| Formula | Symmetry | System | Method | Calculated bandgap energy [eV] |
|---|---|---|---|---|
| HfTiN2S | No. 107 | +1% biaxial strain in the (001) plane, other dimensions held | AM05 | 0.64 |